Simulation summary

Calculations on Ge substituting for Al (11-fold site) in Fe5Al8 (I-43m) (1 in 16) with HSE06 yield a density of states within about 0.4 eV of the Fermi energy of 0.298 states/eV per atom, a spin polarization near the Fermi level of -13.69 %, a total spin moment ms of the cell of 21.31 μ_B and a maximum local spin moment of 2.808 μ_B.

With r²SCAN, we obtain for substitutional vanadium on the Ta site in Br5 Cl1 Cs2 Ta1 (#107) (substitution level 1/4) (remark: doubtful: the run may have ended in a false, metastable or unconverged electronic or spin state) a density of states within about 0.4 eV of the Fermi energy of 0.314 states/eV per atom, a spin polarization near the Fermi level of 86.63 % and a maximum local spin moment of 2.167 μ_B.

Calculations on substitutional Lu on the Y site in Ga1 Ir2 Si1 Y1 (#129) (substitution level 1/8) with vdW-DF yield a density of states within about 0.4 eV of the Fermi energy of 0.468 states/eV per atom.

With r²SCAN, we obtain for Pd1 Pt5 V4 (#123) a density of states within about 0.4 eV of the Fermi energy of 0.746 states/eV per atom.

Calculations on a neutral interstitial C atom in Mo1 W3 (#123) (32-atom supercell) with HSE06 yield a density of states within about 0.4 eV of the Fermi energy of 0.408 states/eV per atom.

With r²SCAN+D3(BJ), we obtain for Sb substituting for W (site 2 of 2) in W2V2S5Se3 (P3m1) (1 in 6) a density of states within about 0.4 eV of the Fermi energy of 0.264 states/eV per atom, a spin polarization near the Fermi level of -12.86 %, a total spin moment ms of the cell of 5.969 μ_B and a maximum local spin moment of 1.063 μ_B.

Calculations on a neutral B interstitial in SrCu2Al3 (Cmcm) (24-atom cell) with HSE06 yield a density of states within about 0.4 eV of the Fermi energy of 0.263 states/eV per atom.

With r²SCAN, we obtain for Au substituting for Pd in PdPtNi2Ge2 (P4mm) (1 in 4) a density of states within about 0.4 eV of the Fermi energy of 0.279 states/eV per atom.

With LDA, we obtain for substitutional Te on the Sn site in tetragonal SnO (substitution level 1/16) a density of states within about 0.4 eV of the Fermi energy of 0.079 states/eV per atom.

With r²SCAN+rVV10, we obtain for As1 Mn1 Ru2 (#123) a density of states within about 0.4 eV of the Fermi energy of 0.517 states/eV per atom, a spin polarization near the Fermi level of 65.99 % and a maximum local spin moment of 3.627 μ_B.

With EV93, we obtain for Fe2 Ni5 Pt1 (#55) a density of states within about 0.4 eV of the Fermi energy of 0.814 states/eV per atom, a spin polarization near the Fermi level of -63.19 % and a maximum local spin moment of 3.019 μ_B.

Calculations on substitutional Zn on the Ga site (13-fold site) in Co2 Ga4 Ru1 Y1 (#166) (substitution level 1/16) with HISS yield a density of states within about 0.4 eV of the Fermi energy of 0.314 states/eV per atom.

With r²SCAN, we obtain for substitutional Cr on the vanadium site in Br1 Cl5 Rb2 V1 (#107) (substitution level 1/4) (remark: doubtful: the run may have ended in a false, metastable or unconverged electronic or spin state) a density of states within about 0.4 eV of the Fermi energy of 0.352 states/eV per atom, a spin polarization near the Fermi level of 80.38 % and a maximum local spin moment of 2.730 μ_B.

Calculations on Fe2S3N (Pm) with PBEsol yield a density of states within about 0.4 eV of the Fermi energy of 0.516 states/eV per atom, a spin polarization near the Fermi level of -28.10 %, a GH of 132.7 GPa, an E_Hill of 323.7 GPa, a max. Γ phonon freq. (computed cell) of 529.7 cm-1 and a maximum local spin moment of 0.748 μ_B.

Calculations on a neutral vacant Mo site (site 2 of 3) in Mo3 Te8 Ti1 (#25) (24-atom supercell) with HSE06 yield a density of states within about 0.4 eV of the Fermi energy of 0.461 states/eV per atom.

With MS-PBEl, we obtain for a neutral Bi interstitial in Sc6PtBi2 (P31m) (27-atom cell) a density of states within about 0.4 eV of the Fermi energy of 0.909 states/eV per atom.

With r²SCAN+rVV10, we obtain for substitutional Zr on the Hf site in C8 Hf2 Nb3 Ta3 (#12) (substitution level 1/4) a density of states within about 0.4 eV of the Fermi energy of 0.302 states/eV per atom.

Calculations on a neutral Sn vacancy (site 3 of 3) in Sn3Ge13 (Cm) (48-atom cell) with LDA (remark: doubtful: a label or description may not fit the structure that was computed) yield a density of states within about 0.4 eV of the Fermi energy of 0.165 states/eV per atom.

Calculations on a neutral vacant Al site (site 1 of 5) in Ag3 Al5 (#99) (32-atom supercell) with HISS yield a density of states within about 0.4 eV of the Fermi energy of 0.236 states/eV per atom.

Calculations on a neutral Ta-on-W antisite (site 1 of 3) in TaW3SSe7 (P3m1) (36-atom cell) with HSE06 yield a density of states within about 0.4 eV of the Fermi energy of 0.234 states/eV per atom.

Calculations on Co substituting for Au in Nb3Au2 (I4/mmm) (1 in 10) with r²SCAN yield a density of states within about 0.4 eV of the Fermi energy of 0.690 states/eV per atom.

Calculations on Si substituting for Ge (next to 2 Ge and 8 Hf) in Hf4MoGe3 (C2/c) (1 in 12) with r²SCAN yield a density of states within about 0.4 eV of the Fermi energy of 0.488 states/eV per atom.

Calculations on a neutral vacant Al site (site 1 of 2) in Al2 Ba1 Pt1 (#160) (32-atom supercell) with v2-sregTM yield a density of states within about 0.4 eV of the Fermi energy of 0.661 states/eV per atom.

With r²SCAN, we obtain for substitutional La on the Ca site (next to 3 Ag, 6 P and 3 Zn) in Ag2 Ca3 P4 Zn2 (#164) (substitution level 1/9) a density of states within about 0.4 eV of the Fermi energy of 0.184 states/eV per atom.

Calculations on substitutional Pt on the Ru site in Rh2 Ru1 Ta1 (#123) (substitution level 1/8) with r²SCAN yield a density of states within about 0.4 eV of the Fermi energy of 0.678 states/eV per atom.

Calculations on a neutral vacant Mg site in C1 Mg2 Sc6 (#225) (36-atom supercell) with TM (remark: doubtful: the average over energy may be far from the value at the Fermi level itself, and can even change the other way) yield a density of states within about 0.4 eV of the Fermi energy of 1.120 states/eV per atom.

With HSE06, we obtain for substitutional Mo on the vanadium site (site 1 of 3) in C1 Ga6 V10 (#162) (substitution level 1/20) a density of states within about 0.4 eV of the Fermi energy of 0.469 states/eV per atom.

With r²SCAN, we obtain for substitutional In on the Al site (next to 6 Al, 4 Co and 4 Cu) in Al5 Co1 Cu2 Ni2 (#99) (substitution level 1/20) a density of states within about 0.4 eV of the Fermi energy of 0.309 states/eV per atom, a spin polarization near the Fermi level of -1.62 % and a maximum local spin moment of 0.839 μ_B.

With HSE06, we obtain for a neutral Zr-on-Ni antisite defect in Cu1 Ni1 Zr4 (#97) (24-atom supercell) a density of states within about 0.4 eV of the Fermi energy of 0.927 states/eV per atom.

Calculations on Cr substituting for Ta in TaMoSi2C4 (P3m1) (1 in 4) with HSE06 yield a density of states within about 0.4 eV of the Fermi energy of 0.187 states/eV per atom, a spin polarization near the Fermi level of 5.31 %, a total spin moment ms of the cell of 0.960 μ_B and a maximum local spin moment of 1.787 μ_B.

With r²SCAN+rVV10, we obtain for Ge1 Se1 (#38) a density of states within about 0.4 eV of the Fermi energy of 0.086 states/eV per atom.

With HISS, we obtain for a neutral Ba interstitial in Ba1 Ga4 Pd3 (#123) (32-atom supercell) a density of states within about 0.4 eV of the Fermi energy of 0.355 states/eV per atom.